{"compound": "W₂TaMo₃", "space_group": "P4mm, tetragonal", "system": "on the lattice of Ti2TaMo3", "method": "HSE06", "average DOS within approximately ±0.2 eV of the Fermi level [states/eV per atom]": 0.370}
{"compound": "Y₃PdHg₂", "space_group": "P3̄m1, trigonal", "method": "OFR2", "average DOS within approximately ±0.2 eV of the Fermi level [states/eV per atom]": 0.523}
{"compound": "CoNiZnGe", "space_group": "I-4m2", "method": "PBEsol", "average DOS within approximately ±0.2 eV of the Fermi level [states/eV per atom]": 0.586, "mean magnitude of the group velocity on the Fermi surface [10⁵ m/s]": 4.115, "Voigt–Reuss–Hill shear modulus [GPa]": 56.81, "modulus of elasticity (Hill average) [GPa]": 155.1, "elastic modulus C11 [GPa]": 256.7, "elastic modulus C12 [GPa]": 139.9}
{"compound": "MoPt₂Se₄Te₂", "space_group": "P3̄m1, trigonal", "method": "mTASK", "average DOS within approximately ±0.2 eV of the Fermi level [states/eV per atom]": 0.270, "near-E_F spin polarization [%]": 56.00, "largest local spin magnetic moment μ_spin [μ_B]": 2.601}
{"compound": "B2 rhodium aluminide", "system": "+1% biaxial strain in the (111) plane", "method": "HSE06", "average DOS within approximately ±0.2 eV of the Fermi level [states/eV per atom]": 0.177, "mean magnitude of the group velocity on the Fermi surface [10⁵ m/s]": 7.834, "strain energy E_s [meV per atom]": 3.273, "average in-plane normal stress (+ tensile, − compressive) [GPa]": 4.030}
{"compound": "Ga3NAs2", "space_group": "P3m1", "system": "at 3 GPa", "method": "r²SCAN", "average DOS within approximately ±0.2 eV of the Fermi level [states/eV per atom]": 0.077}
{"compound": "MnGa", "space_group": "P2₁3, cubic", "system": "on the lattice of MnSi", "method": "AM05", "average DOS within approximately ±0.2 eV of the Fermi level [states/eV per atom]": 0.854, "near-E_F spin polarization [%]": -8.11, "largest local spin magnetic moment μ_spin [μ_B]": 1.761}
{"compound": "Pt₅GaP", "space_group": "P4/mmm, tetragonal", "system": "-1.5% uniaxial strain along [110]", "method": "PBEsol", "average DOS within approximately ±0.2 eV of the Fermi level [states/eV per atom]": 0.172, "strain energy E_s [meV per atom]": 3.716, "σ_uniaxial (tensile > 0) [GPa]": -5.384}
{"compound": "Zn₃Ge₅", "space_group": "R3̄m, rhombohedral", "method": "PBEsol", "remark": "doubtful", "average DOS within approximately ±0.2 eV of the Fermi level [states/eV per atom]": 0.330}
{"compound": "LaAuAlSi₂", "space_group": "I4mm, tetragonal", "method": "r²SCAN+D3(BJ)-ATM", "average DOS within approximately ±0.2 eV of the Fermi level [states/eV per atom]": 0.244}
{"compound": "3R-TaSe2", "space_group": "R3m", "system": "at 6 GPa", "method": "LDA", "average DOS within approximately ±0.2 eV of the Fermi level [states/eV per atom]": 0.776, "mean magnitude of the group velocity on the Fermi surface [10⁵ m/s]": 2.963}
{"compound": "MgBeAsH", "space_group": "P3m1, trigonal", "system": "on the lattice of MgBePH", "method": "rSCAN", "average DOS within approximately ±0.2 eV of the Fermi level [states/eV per atom]": 0.043}